When the reaction Ir(Me-amd)* → Ir* + Me-amd* on Ir(111) (Me-amd: N,N'-dimethylacetamidinate) is calculated with r2SCAN+rVV10//rev-vdW-DF2 (remark: this method puts whole depositions too far uphill), the energy change of the surface reaction, each species adsorbed on its own is 0.22 eV. We ran rev-vdW-DF2//r2SCAN+rVV10 on the reaction MoOCl4 → MoOCl3* + Cl* at a full inhibitor layer of (dimethylamino)trimethylsilane (bound by SiMe3(NMe2) → SiC5H14N* + ½ H2; 2.0 per nm²) on bare Mo(110) (1.54 nm² cell) (remark: not checked against measurements; the inhibitors move aside, over an unknown barrier) and found that its ΔE, separated reactants → adsorbed products is -5.39 eV. When the etch step *RuO + *Cl → RuOCl(g) (the Ru is an adatom, and takes Cl from the terrace) on Ru(0001) with a terrace Cl density of 6.0 per nm² (cell area 1.01 nm²) is calculated with RPBE//r2SCAN+rVV10 (remark: not checked against measurements; a structure isn't fully relaxed), the ΔEr to the lowest-energy adsorbed product found is -0.63 eV. When CH3CH(CH3)OH(ads) → CH3CH(CH3)O(ads) + H(ads) on Al-terminated γ-TiAl(110) is calculated with rev-vdW-DF2 (remark: not checked against measurements), the energy change of the surface reaction, each species adsorbed on its own is -1.22 eV. We ran ωB97M-V//r2SCAN+rVV10 on the reaction O-H* + Mo(NtBu)2(NMe2)2 → O-Mo(NtBu)2(NMe2)* + HNMe2 (Mo(NtBu)2(NMe2)2 = bis(tert-butylimido)bis(dimethylamido)molybdenum) at a full inhibitor layer of butylphosphonic acid (bound by BuPO3H2 + OH* → PC4H10O3* + H2O; 3.4 per nm²), less one molecule per cell, on amorphous SiO2 with 4.1 OH per nm² (1.45 nm² cell) (remark: not checked against measurements; one patch of a glass that a learned potential made; the slab has a lower form) and found that its ΔE, separated reactants → adsorbed products is -0.68 eV and its E(separated products) − E(separated reactants) is 0.61 eV. When the reaction Ti(N(CH3)2)2Cl2* + H* → Ti(N(CH3)2)2Cl* + HCl* on Al-terminated Al3Ti(110) is calculated with rev-vdW-DF2 (remark: this method puts whole depositions too far uphill), the energy change of the surface reaction, each species adsorbed on its own is 1.48 eV. We ran rev-vdW-DF2 on hfac ligand decomposition on Rh(111) (hfac* → CF3C(O)CC(CF3)O* + H*) (hfac: hexafluoroacetylacetonate) (remark: not checked against measurements) and found that its energy change of the surface reaction, each species adsorbed on its own is 0.19 eV. When the reaction O-H* + MoO2Cl2 → O-MoO2Cl* + HCl at a full inhibitor layer of trimethoxy(propyl)silane (bound by Si(nPr)(OMe)3 + H* → SiC5H13O2* + CH4O; 1.8 per nm²) on TiN(111), with a full layer of O in the places of the next N, and H on one O in three (1.62 nm² cell) is calculated with optB88-vdW//r2SCAN+rVV10 (remark: not checked against measurements; other bonds change too), the E(separated products) − E(separated reactants) is -0.09 eV. When the reaction SiH2Cl* + H* → SiH2* + HCl(g) (elimination from an adsorbed fragment; the group's Cl leaves with the other site's H) at the two atoms of one dimer (Ge-SiH2Cl and Ge-H) on otherwise H-passivated Si(001)-2×1 surface (surface supercell of 2.36 nm²) is calculated with rev-vdW-DF2//r2SCAN+rVV10 (remark: not checked against measurements), the overall reaction energy to separated products, best site found is 1.85 eV. When CH3CNCH2* dissociation to CH3CNCH* + H* on Ni-terminated δ-Ni2Si(100) (cell axes ordered b < a < c) is calculated with optB88-vdW//rev-vdW-DF2 (remark: not checked against measurements), the energy change of the surface reaction, each species adsorbed on its own is 0.44 eV. We ran rev-vdW-DF2//r2SCAN+rVV10 on the reaction O-H* + HfCl4 → O-HfCl3* + HCl at a full inhibitor layer of hexanethiol (bound by HexSH + OH* → C6H13S* + H2O; 4.2 per nm²), less one molecule per cell, on a-HfO2 (6.7 OH/nm²) (supercell area of 1.19 nm²) (remark: not checked against measurements; one patch of a glass that a learned potential made; the separated products may be too high) and found that its E(separated products) − E(separated reactants) is -0.69 eV. When splitting of chemisorbed CH2C(C)CH2 into adsorbed CH2C(C)CH and a hydrogen adatom on Al-terminated RuAl(100) is calculated with optB88-vdW//rev-vdW-DF2 (remark: not checked against measurements), the energy change of the surface reaction, each species adsorbed on its own is 1.45 eV. When WOCl(a) → WCl(a) + O(a) on the Si-terminated (112) face of the tetragonal polymorph of WSi2 is calculated with rev-vdW-DF2 (remark: this method puts whole depositions too far uphill; the surface itself rearranges), the energy change of the surface reaction, each species adsorbed on its own is 0.04 eV. When the reaction [C6H6N]* + MoO2Br2 → Br* + [C6H6N]MoO2Br at a full inhibitor layer of aniline (bound by aniline + OH* → C6H6N* + H2O; 4.5 per nm²) on a-Al2O3 (7.2 OH/nm²) (supercell area of 1.11 nm²) is calculated with HSE06-D3(BJ)//r2SCAN+rVV10 (remark: not checked against measurements; one patch of a glass that a learned potential made; the slab has a lower form), the E(separated products) − E(separated reactants) is 0.32 eV. We ran ωB97M-V//r2SCAN+rVV10 on the reaction Be (adatom) + In (top layer) → Be (top layer) + In (adatom) (an adatom's exchange into the top layer) on clean (110) surface of InP (surface supercell of 1.47 nm²) (remark: not checked against measurements) and found that its energy of the products relative to the reactants is -1.21 eV. When the reaction Si-CH3 + H2O → Si-OH + CH4 of one molecule with one Si-CH3 bond in organosilicate glass (SiCOH) with one methyl group to three Si (modelled as Si30C10O55H30) (mean over 3 typical bonds) is calculated with rev-vdW-DF2 on r2SCAN+rVV10 geometries (remark: the same calculation in r2SCAN+rVV10 missed its lab check on reaction energies; the glass is a bond-switching model), the final-state energy relative to the free reactant molecule and pristine glass (by-product in the gas phase, negative if exoergic) is -1.03 eV.